Computed values

We ran r²SCAN on zinc telluride (ZnTe) in #181 (-2.4% (11-20) biaxial strain) and found that its hole mass (harmonic mean over directions) is 0.189 m_e, its energy relative to the unstrained cell is 10.88 meV/atom and its mean in-plane stress, positive in tension is -2.742 GPa. Experiment gives unstrained ZnTe (F-43m) a hole mass of 0.68 m_e.
When Sr2BiSbO4BrCl in Pm (at 2 GPa) is calculated with TPSS, the hole mass (harmonic mean over directions) is 1.441 m_e.
We ran vdW-DF-C09 on CaInAlF6 in P312 and found that its hole mass (harmonic mean over directions) is 1.599 m_e.
When HfPd2O6 in P-31m is calculated with r²SCAN (remark: doubtful), the hole mass (harmonic mean over directions) is 1.447 m_e.
We ran PBEsol on chalcopyrite silver gallium selenide (remark: doubtful: the gap is so narrow that the bands may be inverted) and found that its hole mass (harmonic mean over directions) is 0.085 m_e.
We ran r²SCAN on B1 Ga1 In2 N1 P3 in #1 (-1% (010) biaxial strain) and found that its hole mass (harmonic mean over directions) is 0.185 m_e, its energy relative to the unstrained cell is 2.379 meV/atom and its mean in-plane stress, positive in tension is -2.101 GPa.
We ran PBEsol on GaAl2As3 in P3m1 (on the lattice of GaAl2P3) and found that its hole mass (harmonic mean over directions) is 0.217 m_e.
When C23H12F3NO6S4 in #2 is calculated with rVV10 (remark: doubtful), the hole mass (harmonic mean over directions) is 5.540 m_e.
When Ca4 S1 Sb2 in #139 is calculated with LDA, the hole mass (harmonic mean over directions) is 0.284 m_e.
When Cd2Be3Te5 in I-4m2 is calculated with PBEsol, the hole mass (harmonic mean over directions) is 0.258 m_e.
When Au1 Cu1 I6 K2 in #139 is calculated with LDA (remark: doubtful: the gap is so narrow that the bands may be inverted), the hole mass (harmonic mean over directions) is 0.160 m_e.
We ran LDA on I6 Pb5 S2 in #12 and found that its hole mass (harmonic mean over directions) is 0.754 m_e.
When C8H6ClN in #2 is calculated with HSE06+D3 (remark: doubtful), the hole mass (harmonic mean over directions) is 8.945 m_e.
We ran PBEsol on As1 Ir1 Te1 in #29 (-1.5% [010] uniaxial strain) and found that its hole mass (harmonic mean over directions) is 0.330 m_e, its median energy of the optical transitions is 3.387 eV, its energy relative to the unstrained cell is 4.127 meV/atom and its uniaxial stress, positive in tension is -4.500 GPa.
We ran PBEsol+D3(BJ) on hexagonal La2O3 in P-3m1 (+1.5% shear strain between [1-100] and [0001]) (remark: doubtful) and found that its hole mass (harmonic mean over directions) is 1.450 m_e.
We ran PBEsol on bismuth sulfide (Bi2S3) in #159 (+0.8% (0001) biaxial strain) and found that its hole mass (harmonic mean over directions) is 0.495 m_e, its energy relative to the unstrained cell is 0.527 meV/atom and its mean in-plane stress, positive in tension is 0.500 GPa.